Q: What does one-shot HSE06 on r2SCAN+rVV10 orbitals and geometries give for a free-standing (110) slab of polar orthorhombic (Pca21) Hf0.5Zr0.5O2 with 10 cation layers (polar axis along c, alternating Hf and Zr planes, clean surfaces) (remark: this method missed its lab check; the k-mesh can miss a band edge)?
A: The ionisation energy (from the bulk band edge, mean of both faces) is 6.91 eV.

Task: estimate the r2SCAN+rVV10 result for a free-standing (-101) film of 8 cation layers cut from monoclinic (P21/c) ZrO2 (with 1 × (O replaced by NH) on each face per 35 Å² cell) (remark: not checked against measurements; sensitive to the arrangement of H; the k-mesh can miss a band edge).
Answer: ionisation energy (mean of both faces) 5.62 eV, electron affinity (mean of both faces) 2.05 eV and calculated band gap (counting any surface states) 3.57 eV

Q: What does r2SCAN+rVV10 give for an unsupported (101) thin film of polar orthorhombic HfO2 (space group Pmn21) with a thickness of 2 metal-atom layers (indexed with a = 3.4 Å, b = 5.1 Å, c = 3.8 Å, no adsorbates, positive and negative faces defined by the polarization of the unrelaxed slab) (remark: not checked against measurements; the film left that phase as it relaxed, and what it became depends on the search; the k-mesh can miss a band edge)?
A: The ionisation energy (polarization's positive face) is 7.59 eV, the ionisation energy (polarization's negative face) is 7.59 eV, the electron affinity (polarization's positive face) is 2.81 eV, the electron affinity (polarization's negative face) is 2.81 eV and the calculated band gap (counting any surface states) is 4.78 eV.